Simulation summary

compound, system, theory, remark, result
hydroxylated α-Al2O3(0001) surface with 15.3 nm⁻² of bridging OH, "reaction O-H* + LaCp3 → O-La(C5H5)2* + CpH (first ligand exchange), in-plane supercell area of 1.37 nm²", HSE06-D3(BJ)//r2SCAN+rVV10, not checked against measurements; a ligand has slipped in that state, reactant adsorption energy (negative if bound) -1.75 eV
α-cristobalite SiO2(101) with 4.9 single silanols per nm², "reaction O-SiHCl2* + H2O2 → O-SiCl2(OH)* + H2O (oxidant's insertion; following O-H* + SiHCl3 → O-SiHCl2* + HCl; the grafted Si is bonded to one O of the surface), 1.63 nm² cell", rev-vdW-DF2//r2SCAN+rVV10, not checked against measurements, "reactant adsorption energy (negative if bound) -0.66 eV; final-state energy with the by-product desorbed, referenced to the isolated reactants -4.64 eV; pre-desorption reaction energy E_rxn (vs. separated reactants) -4.77 eV; desorption energy E_des of the gaseous product 0.13 eV"
unpassivated clean AlN(10-10) surface, "reaction NH3(g) → NH2* + H* (dissociative adsorption; NH2 goes to the Al atom and H to the N atom) at two top atoms that face each other across a trough (bare Al and bare N), A = 1.23 nm² per surface cell", HSE06-D3(BJ)//r2SCAN+rVV10, not checked against measurements, adsorption energy before reaction (negative if bound) -1.96 eV; energy of the product relative to the separated reactants -2.10 eV
non-passivated silicon(111)-(2×2) bearing adatoms and rest atoms, "etch step CH3F(g) → CH3 (on 1 Si) + F (on 1 Si) (CH3F breaking its C-F bond), surface area of 1.54 nm² per cell", rev-vdW-DF2//r2SCAN+rVV10, not checked against measurements, adsorption energy before reaction (negative if bound) -0.25 eV; E(product) − E(separated reactants) -3.58 eV